Calculated properties

Hf<sub>3</sub>S<sub>5</sub>Te (No. 146) was studied in PBE+D3(BJ), where its unit cell dimension a equals 6.326 Å, its cell length c equals 18.18 Å, its density equals 6.512 g cm⁻³, its ⟨d<sub>NN</sub>⟩ equals 2.575 Å and its mean interlayer spacing ⟨d⟩ equals 6.058 Å.

A La<sub>Sr</sub> center in Sr<sub>2</sub>ZrTiO<sub>6</sub> (No. 87) (1 out of 6) was studied in r²SCAN, where its unit cell dimension a equals 5.653 Å, its cell length c equals 8.132 Å, its average distance from the dopant site to its 12 nearest neighbors equals 2.815 Å and its relative change in mean atomic volume equals 0.316 %.

Within r²SCAN, Al substituting for Ge (site 3 of 6) in Ge6Si (C2/m) (1 in 36) is found to have a unit cell dimension a of 6.913 Å, a unit cell dimension b of 3.991 Å, a cell length c of 22.87 Å, an average distance from the dopant site to its 4 nearest neighbors of 2.452 Å and a relative change in mean atomic volume of 0.221 %.

TiPtSe<sub>4</sub> (No. 164) was studied in PBE+D3(BJ), where its unit cell dimension a equals 3.645 Å and its cell length c equals 21.59 Å.